Task: estimate the a mean-field microkinetic model on rev-vdW-DF2 (worse than guessing on published processes) result for the three-pulse thermal ALD process for CoSi2 with CoCl2 first, SiH4 second and H2 third on Si-terminated CoSi2(111) (doses: 10 Pa for 2 s then 100 Pa for 10 s then 100 Pa for 10 s, with 5 s purges) (remark: this model missed its lab check; growth from the precursor alone may be false; some by-products' volatility is assumed; saturation is unsure, as dense layers rebuild the surface; unlimited, CVD-like growth from an endless supply of gas; the amount may depend on the film's assumed reach).
Answer: net Co growth per cycle at 300 °C 51 atoms/nm², net Si growth per cycle at 300 °C 100 atoms/nm², net Co growth per cycle at 400 °C 62 atoms/nm² and net Si growth per cycle at 400 °C 120 atoms/nm²